Simulation summary

SOGGA11 run on K2TeBr4I2 (space group I4/m, #87) finished: single-crystal elastic constant C13 = 7.67 GPa, single-crystal elastic constant C33 = 14.77 GPa, single-crystal elastic constant C44 = 4.36 GPa, Poisson's ratio (Voigt–Reuss–Hill average) = 0.322, isotropic aggregate V_P = 2.108 km s⁻¹, aggregate shear-wave velocity V_S = 1.079 km s⁻¹
PBEsol run on Mg2Zn5S7 (space group R3m, #160) finished: single-crystal elastic constant C13 = 44.12 GPa, single-crystal elastic constant C33 = 128.9 GPa, single-crystal elastic constant C44 = 21.90 GPa, Poisson's ratio (Voigt–Reuss–Hill average) = 0.329, isotropic aggregate V_P = 5.534 km s⁻¹, aggregate shear-wave velocity V_S = 2.794 km s⁻¹